First-principles data

## moissanite-6H (SiC), under biaxial strain of +1.6% in the (0001) plane, other dimensions fixed
DFT-HSE06 results
calculated energy gap: 2.90 eV
experiment: unstrained SiC (6H, P63mc): band gap 2.86 eV (298 K, indirect)

## Rb₄CaNi₃F₁₂ in R3̄m
PBE+U results
formation energy: -2.93 eV per atom

## ordered HfSe₁.₅S₀.₅, free-standing 2D crystal, uniaxial strain of +1.6% parallel to the shortest primitive vector, no Poisson relaxation
PET-OMAD-S (machine-learned potential) results
energy relative to the unstrained structure: 1.957 meV atom⁻¹
uniaxial stress as force per unit width (positive for tension): 0.994 N/m

## Sn₅Ge in F222
DFT-PBEsol results
cell parameter a: 3.114 Å
cell length b: 8.060 Å
unit-cell parameter c: 24.32 Å
theoretical density: 7.249 g cm⁻³
average nearest-neighbour interatomic distance: 2.925 Å
minimum first-shell coordination distance d_min of Ge: 2.841 Å

## BiScAl₂O₆ in I4̄2m
DFT-PBEsol results
conduction-band effective mass: 0.31 m₀

## TlAg3Se2 in C2/m, -2.4% biaxial strain in the (001) plane, other dimensions held
DFT-PBE results
energy relative to the unstrained structure: 7.797 meV atom⁻¹
average in-plane normal stress (+ tensile, − compressive): -2.209 GPa

## ZnCd₂F₂Br₄ in P4/mmm
DFT (LDA) results
conduction-band effective mass: 0.24 m₀

## Sb2SSeTe in R3m, -0.75% biaxial strain in the (0001) plane
GLLB-SC results
mh* (harmonic average over directions): 0.765 m₀